First-principles data

Compound, Symmetry, System, Functional, Result
Rb2LiMoCl6, "Fm-3m, cubic", "double counting: following, kelvin: 600", "r2SCAN+DMFT at 600 K, paramagnetic", largest PM-state long-lived site magnetic moment along one axis calculated with DMFT 2.80 μB; largest equal-time local moment ⟨m_z²⟩^(1/2) from dynamical mean-field theory (DMFT) 2.98 μB
trirutile V2WO6, -, "double counting: following, kelvin: 900", "r2SCAN+DMFT at 900 K, paramagnetic", largest PM-state long-lived site magnetic moment along one axis calculated with DMFT 1.90 μB
Bi2CuO4, P4/ncc, "double counting: following, kelvin: 600", "r2SCAN+DMFT at 600 K, paramagnetic", largest PM-state long-lived site magnetic moment along one axis calculated with DMFT 0.82 μB; largest equal-time local moment ⟨m_z²⟩^(1/2) from dynamical mean-field theory (DMFT) 0.93 μB